DFT results

aqueous cleavage of the Si-O bond of Si(OH)-O at a corner of the prism Si6O9, on the edge between its two triangles, whose other corners bear H (a cluster model of SiO2) by water (helped by H3PO4), 3 added explicit waters, c(etchant) = 1 mol/L, along the associative path by ωB97M-V/SMD//B3LYP-D4 (remark: this method missed its lab check) => relative free energy of the product complex (PC) at 25 °C, with the sum of the isolated reactants set to zero 42.4 kJ/mol